Calculated properties

## 4H-SiC, H at an interstitial site paired with P incorporated on the Si sublattice, 4H polytype, charge 0, on the Si site with 4 C at 1.89 to 1.90 Å, atom: P with 1 H at 1.58 Å and 4 C at 1.84 to 1.98 Å, part of the defect
r2SCAN ΔSCF results
remark: such values missed their lab check, which had only other elements
P 2p core-level binding energy shift relative to substitutional P on the Si site in charge state +1: -0.82 eV
initial-state component of the P 2p XPS chemical shift, referenced to phosphorus substituting for silicon in the +1 charge state: -0.70 eV
core-hole screening contribution to the P 2p binding-energy shift with respect to substitutional P_Si with charge +1: -0.12 eV